Computed values

| crystal | space group | functional | remark | result | experiment |
|---|---|---|---|---|---|
| ScInW$_{2}$O$_{8}$ | P$\bar{3}$m1 | DFT-r2SCAN | doubtful | hole mass (harmonic mean over directions) 3.983 m_e | - |
| germanium-III | - | DFT-r2SCAN | - | density 5.770 g/cm³; mean distance to the nearest neighbour 2.484 Å; lattice constant a 5.946 Å; lattice constant c 7.095 Å; shortest distance from Ge to another atom 2.484 Å | density = 5880 kg/m³, or 5.88 g/cm³ (γ, tP12, metastable, decompressed from high pressure), a = 5.93, c = 6.98 Å (st12) |